Simulation summary

a +4%-strained lead (111) surface with adsorbed O atoms was studied in r2SCAN (VASP), where its O adsorption energy at 1/4 ML equals -1.58 eV, its change in work function at 1/4 ML equals -0.16 eV and its upright O vibration at 1/4 ML equals 127 cm⁻¹.

O migration along the O–Si⁴⁺–SiH₂ path (SiH₂ replacing O) at the Si(110)/SiO₂ interface (model D, around-type path 2, Si–O–Si angles 115° and 130°) was studied in HSE06 (CP2K, on relaxed structures, test path: True), where its energy change in the hop equals -5.85 eV and its migration barrier equals 0.333 eV.

atomic oxygen on the Fe monolayer supported on Cu(111) was studied in PET-MAD (a learned potential), where its O adsorption energy at 1/4 ML equals -5.22 eV, its O adsorption energy from 1/4 to 1/2 ML equals -4.56 eV, its O adsorption energy from 1/2 to 1 ML equals -3.30 eV and its upright O vibration at 1/4 ML equals 523 cm⁻¹.

Within r2SCAN (CP2K, relaxed), Pb hopping along Si⁰-Ge(for Si²⁺)-O at a rough Si(001)/SiO2 interface (entry 7: Si-Si 2.40 Å, Si-O-Si 132°) is found to have a formation energy relative to the atom in crystalline Si of 1.31 eV and an energy change in the hop of -1.62 eV.

Within CCSD(T) at the basis limit, the compound H₂(HO)Si–OH is found to have a Si-O bond energy of 5.714 eV and a reaction energy with an F atom of -1.212 eV.

oxygen on the Ru(0001)-supported Pt monolayer following 3 L O₂ exposure at 400 K was studied in the mean of r2SCAN and BEEF-vdW, where its adsorption energy of the last O atoms equals -0.368 eV and its mean O adsorption energy equals -0.309 eV.

Within PET-MAD (a learned potential), a Σ5 (100) twist boundary in iridium with chlorine segregated to the large-volume substitutional site is found to have a segregation energy per defect of -1.31 eV, a boundary energy of 0.574 J/m² and an excess volume of 0.737 Å.

Within r²SCAN, a Σ3(111) boundary in rhodium containing an interstitial sulfur impurity at site 1 is found to have a segregation energy per defect of -0.236 eV, a boundary energy of -0.503 J/m², an excess volume of 1.67 Å and a specific resistance of 0.4538 fΩ m².

O/Ir(111) after exposure to 300 L of O₂ at 250 K was studied in PET-MAD (a learned potential), where its adsorption energy of the last O atoms equals -2.13 eV and its mean O adsorption energy equals -2.43 eV.

the clean Cu Σ3(112) GB was studied in r2SCAN (CP2K, on a learned potential's structure), where its specific resistance equals 0.1028 fΩ m².

Within HSE06 (our DFT code), O adsorbed on a V/Mo/V(110) sandwich structure strained by +2% is found to have a O adsorption energy at 1/4 ML of -5.84 eV, a O adsorption energy from 1/4 to 1/2 ML of -4.91 eV, a O adsorption energy from 1/2 to 1 ML of -3.73 eV and a change in work function at 1/4 ML of -0.20 eV.

a Σ5(210) Rh grain boundary with Si at both interstitial site 1 and the tight substitutional site was studied in PET-MAD (a learned potential), where its segregation energy per defect equals -1.00 eV, its boundary energy equals -0.618 J/m² and its excess volume equals 1.65 Å.

a Σ3(111) GB in Cu with S segregated to the large-volume substitutional site in a 2-fold supercell was studied in LDA (SIESTA, on a learned potential's structure, single-ζ), where its specific resistance equals 0.8149 fΩ m².

Within the mean of r2SCAN and BEEF-vdW, O₂ on 3/4 ML O/Re(0001) (remark: a saddle wasn't confirmed) is found to have a O2 dissociation barrier of 0.12 eV, a O2 dissociative adsorption energy of -6.06 eV and a work function before O2 arrives of 6.48 eV.

the insertion of SiH(OH) into H3Si-SiH2Cl was studied in HSE06 (PySCF), where its insertion barrier equals 5.09 kJ/mol, its reaction energy equals -175.85 kJ/mol and its singlet-triplet gap of the attacker equals 140.60 kJ/mol.

the Pt jump between two O neighbors of Si⁴⁺ in Si(001)/SiO₂ interface model A (site 16, Si-O-Si bond angles of 140° and 162°) was studied in PET-MAD (a learned potential), where its formation energy relative to the atom in crystalline Si equals 2.76 eV and its migration barrier equals 2.31 eV.

Si-site As at the junction of amorphous Ti₀.₅₀Si₀.₅₀ with Si (wide sample no. 6, plane 1, site no. 5, local environment: 1 Ti, 4 Si) was studied in r2SCAN (VASP, relaxed), where its segregation energy from the bulk equals -0.452 eV, its shift of the electron barrier equals -0.0671 eV and its volume added by the dopant equals 0.641 Å³.

Within PET-MAD (a learned potential), a (101̄2) grain boundary in Ru with interstitial C at site 1 and substitutional C at the tight site is found to have a segregation energy per defect of -0.68 eV and an excess volume of 0.624 Å.

O₂ on the (0001) face of osmium with 3/8 of a monolayer of O adatoms at sites neighboring the pair was studied in HSE06 (VASP), where its O2 dissociation barrier equals 0.33 eV and its O2 dissociative adsorption energy equals -2.96 eV.

the gallium impurity occupying germanium site 5 in plane 3, surrounded by 2 Ge and 2 Si, at an amorphous Ti₀.₅₀(Si,Ge)0.50 contact on Si₀.₅Ge₀.₅ (wide sample 7) was studied in r2SCAN (VASP, relaxed), where its segregation energy from the bulk equals -0.204 eV, its shift of the electron barrier equals 0.199 eV and its volume added by the dopant equals -1.27 Å³.

Within r2SCAN (CP2K, relaxed), the Be hop along O–Ge_Si–O at Si(110)/SiO₂ (model B, site 8, Ge at the Si⁴⁺ position, θ(Si–O–Si) = 129°, 139°) is found to have an energy change in the hop of 0.292 eV and a migration barrier of 1.30 eV.

Within r2SCAN (VASP, on a learned potential's structure), B migration in the +1 charge state along Si³⁺–O–Si³⁺ at the Si(110)/SiO₂ interface (model E, across site 21, Si–O–Si angle 139°) is found to have a formation energy relative to the atom in crystalline Si and a host with the same charge of 1.74 eV and an energy change in the hop of -0.152 eV.

Within PET-MAD (a learned potential), the carbon-decorated Σ17(410) boundary in molybdenum (second structure, solute inserted in cavity 1) is found to have a segregation energy per defect of -1.85 eV, a boundary energy of 1.35 J/m² and an excess volume of 0.280 Å.

the Ga(PH₂) insertion step at the H₃Si–GeH₃ bond was studied in CCSD(T) at the basis limit, where its insertion barrier equals 83.91 kJ/mol, its reaction energy equals -82.73 kJ/mol and its singlet-triplet gap of the attacker equals 199.41 kJ/mol.

Within r2SCAN (VASP, free layers: 2, layers: 4), oxygen on Fe(110) at -3.5% strain is found to have a O adsorption energy at 1/4 ML of -3.62 eV, a O adsorption energy from 1/4 to 1/2 ML of -1.96 eV, a O adsorption energy from 1/2 to 1 ML of -1.18 eV and a upright O vibration at 1/4 ML of 476 cm⁻¹.

the insertion of Al(CH3) into H3Si-NH2 was studied in OrbMol (a learned potential, on PBE0 structures), where its binding energy of the complex equals 25.61 kJ/mol, its insertion barrier equals 42.53 kJ/mol and its reaction energy equals -155.99 kJ/mol.

Within PET-MAD (a learned potential), selenium migrating along Si⁰-Si¹⁺-PH, where PH takes the place of the oxygen atom, at the interface between (111)-oriented silicon and SiO₂ (structure E, entry no. 21, 2.38 Å Si-Si bond, 127° Si-O-Si angle) is found to have an energy change in the hop of 0.465 eV and a migration barrier of 1.73 eV.

a +7%-strained cobalt (0001) surface with adsorbed O atoms was studied in BEEF-vdW (VASP), where its O adsorption energy at 1/4 ML equals -2.82 eV, its O adsorption energy from 1/4 to 1/2 ML equals -2.10 eV, its change in work function at 1/4 ML equals 0.47 eV and its upright O vibration at 1/4 ML equals 407 cm⁻¹.

Within PET-MAD (a learned potential, unrelaxed), the Sn impurity occupying Si site 12 in the amorphous Ti₀.₆₂Si₀.₃₈ contact film on Si (sample 2, neighbouring atoms: 7 Ti and 1 Si) is found to have a segregation energy from the bulk of -0.187 eV.

the CCl₂ insertion step at the H₃Si–NH₂ bond was studied in OrbMol (a learned potential, on PBE0 structures), where its binding energy of the complex equals 43.19 kJ/mol and its reaction energy equals -220.10 kJ/mol.

a (101̄5) grain boundary in Ru with a vacancy at the expanded site was studied in LDA (SIESTA, on a learned potential's structure, single-ζ), where its specific resistance equals 0.7319 fΩ m².

Within HSE, phosphorus moving along the Si(0)-Si(III)-O linkage at the interface of (110) silicon with SiO₂ (model C, entry 40, 2.34 Å Si-Si bond, 140° Si-O-Si angle) is found to have a formation energy relative to the atom in crystalline Si of 2.51 eV, an energy change in the hop of 0.967 eV and a migration barrier of 1.60 eV.